Computed values

Task: estimate the r2SCAN meta-GGA result for hexagonal Ni₃Ge in P6₃/mmc (uniaxial strain ∥ [11̄00]: +2.4%) (remark: without LO-TO splitting).
Answer: ω_max(Γ) 303 cm^-1

Task: estimate the vdW-DF-cx result for TiV2S4Se2 in P-3m1 (on the lattice of TiSn2S4Se2).
Answer: net magnetic moment μ 0.2 μ_B/atom